{"formula": "ThPo", "sg": "Pm-3m", "xc": "linear response in PBEsol, with spin-orbit coupling", "electron-phonon coupling λ, with spin-orbit coupling": 0.12}
{"formula": "HfS2", "sg": "R-3m", "experimental value": "HfS2 (hexagonal, P-3m1): density 6.03 g/cm³ (theoretical density)", "xc": "r²SCAN+D4", "density [g/cm³]": 5.76, "energy above competing phases [meV/atom]": 5}